DFT results

With DFT (r2SCAN), we obtain for β-SSn [Cmcm] (remark: doubtful: it includes the strain energy of another functional's geometry) a structural energy difference relative to the Pnma form of 26.30 meV atom⁻¹.
Calculations on cubic GeS [Fm-3m] with DFT (PBE) (remark: doubtful: it includes the strain energy of another functional's geometry) yield a structural energy difference relative to the Pnma form of 25.28 meV atom⁻¹.